Computed values

| Formula | System | Theory | Remark | ΔE_diss(0 K) [eV] |
|---|---|---|---|---|
| YBr(NH2)⁺ + Br dissociation pathway of isolated YBr2(NH2)⁺ | - | ωB97M-V//ωB97X-D3(BJ) | not checked against measurements | 1.61 |
| gas-phase dissociation (SiH2O)3⁺ → H5O3Si3⁺ (SMILES O1[SiH]O[SiH2]O[SiH2]1) + H | parent molecule: cyclotrisiloxane | ωB97M-V//ωB97X-D3(BJ) | not checked against measurements | 0.19 |
| gas-phase reaction Zn(SH)⁻ → Zn + SH⁻ | - | ωB97M-V//ωB97X-D3(BJ) | not checked against measurements | 0.70 |
| gas-phase dissociation SiCl3(OPh)⁺ → SiCl3 + OPh⁺ | - | ωB97M-V//ωB97X-D3(BJ) | not checked against measurements | 4.29 |
| the gas-phase dissociation SnH2(CF3)⁻ → SnH(CF3) + H⁻ | - | ωB97M-V//ωB97X-D3(BJ) | not checked against measurements | 3.75 |
| gas-phase dissociation Ge(vinyl)⁻ → Ge + C2H3⁻ | - | ωB97M-V//ωB97X-D3(BJ) | not checked against measurements; an atom's spin-orbit lowering may be too small | 3.29 |
| gas-phase dissociation ZrCl3(dmp)⁺ → ZrCl3 + dmp⁺ (rearranged) | dmp: 3-dimethylaminopropyl | ωB97M-V//ωB97X-D3(BJ) | not checked against measurements | 0.73 |
| gas-phase dissociation NiF(acac)⁺ → NiF⁺ + acac | acac: acetylacetonato | ωB97M-V//ωB97X-D3(BJ) | not checked against measurements; a ground state's spin is unsure; spin-contaminated | 4.62 |
| gas-phase dissociation SbCl2(NHMe)⁻ → SbCl(NHMe)⁻ + Cl | - | ωB97M-V//ωB97X-D3(BJ) | not checked against measurements | 3.52 |
| O2CH neutral loss (TiCl3(O2CH)⁻ → TiCl3⁻, gas phase) | - | ωB97M-V//ωB97X-D3(BJ) | not checked against measurements | 4.71 |
| the gas-phase dissociation PHMe2⁺ → PMe2 + H⁺ | - | ωB97M-V//ωB97X-D3(BJ) | not checked against measurements | 8.56 |
| dissociation of gaseous C2F3Cl⁺ into CFClCF and F⁺ | parent molecule: chlorotrifluoroethylene | ωB97M-V//ωB97X-D3(BJ) | not checked against measurements | 13.42 |
| the gas-phase dissociation SbH(NHMe)2⁻ → Sb(NHMe)2 + H⁻ | - | ωB97M-V//ωB97X-D3(BJ) | not checked against measurements; the ion is at best metastable | 1.70 |
| the gas-phase dissociation Zn(NHMe)2⁻ → Zn(NHMe) + NHMe⁻ | - | ωB97M-V//ωB97X-D3(BJ) | not checked against measurements; the ion is at best metastable | 2.64 |
| gas-phase dissociation Ta(NtBu)(NEtMe)2⁺ (rearranged) → Ta(NtBu)(NEtMe) + NEtMe⁺ (rearranged) | - | ωB97M-V//ωB97X-D3(BJ) | not checked against measurements | 3.44 |
| reaction BH2(OH2)⁺(g) → BH2⁺(g) + H2O(g) | - | ωB97M-V//ωB97X-D3(BJ) | not checked against measurements | 3.21 |
| I⁻ formation from gas-phase MnI3⁻ by neutral loss of MnI2 | - | ωB97M-V//ωB97X-D3(BJ) | not checked against measurements | 2.39 |
| gas-phase dissociation GeMe(SiH3)⁺ → GeMe⁺ + SiH3 | - | ωB97M-V//ωB97X-D3(BJ) | not checked against measurements | 1.62 |
| TaHF3⁻ formation by gas-phase elimination of atomic H from TaH2F3⁻ | - | ωB97M-V//ωB97X-D3(BJ) | not checked against measurements | 2.91 |
| gas-phase dissociation InMe(O2CH)⁻ → In(O2CH)⁻ + CH3 | - | ωB97M-V//ωB97X-D3(BJ) | not checked against measurements | 2.36 |
| gas-phase dissociation ZnEt(OSiMe3)⁺ → ZnEt + OSiMe3⁺ (rearranged) | - | ωB97M-V//ωB97X-D3(BJ) | not checked against measurements | 1.78 |
| the gas-phase dissociation TiCl3I⁻ → TiCl3 + I⁻ | - | ωB97M-V//ωB97X-D3(BJ) | not checked against measurements; unsure, as CCSD(T) disagrees | 2.35 |
| SiHI2⁻ formation by gas-phase elimination of atomic F from SiHFI2⁻ | - | ωB97M-V//ωB97X-D3(BJ) | not checked against measurements | 4.60 |
| dissociation of Sb(SiH3)3⁺ into Sb(SiH3)2 and SiH3⁺ in the gas phase | - | ωB97M-V//ωB97X-D3(BJ) | not checked against measurements | 2.70 |
| gas-phase dissociation Si(CH2SiMe3)(OMe)3⁺ (in loosely held pieces) → Si(CH2SiMe3)(OMe)2 + OCH3⁺ (rearranged) | - | ωB97M-V//ωB97X-D3(BJ) | not checked against measurements | 4.17 |
| F⁻ formation from gas-phase SnF2Br⁻ by neutral loss of SnFBr | - | ωB97M-V//ωB97X-D3(BJ) | not checked against measurements | 3.58 |
| dissociation of gaseous MnCl(CO)⁺ into Mn(CO) and Cl⁺ | - | ωB97M-V//ωB97X-D3(BJ) | not checked against measurements; a ligand is only loosely held, with no true bond | 9.78 |
| gas-phase dissociation SiBr(NMe2)⁻ → SiBr + NMe2⁻ | - | ωB97M-V//ωB97X-D3(BJ) | not checked against measurements | 3.90 |
| dissociation of gaseous SnH(NH2)⁺ into Sn(NH2) and H⁺ | - | ωB97M-V//ωB97X-D3(BJ) | not checked against measurements | 7.66 |
| InCl(OH)⁺ + Cl dissociation pathway of isolated InCl2(OH)⁺ | - | ωB97M-V//ωB97X-D3(BJ) | not checked against measurements | 1.02 |
| anion bond dissociation (SnCl⁻ → Cl + Sn⁻, gas phase) | - | ωB97M-V//ωB97X-D3(BJ) | not checked against measurements | 4.08 |
| the gas-phase dissociation Sn(CH2tBu)Cl3⁻ → SnCl3 + CH2tBu⁻ | - | ωB97M-V//ωB97X-D3(BJ) | not checked against measurements | 4.51 |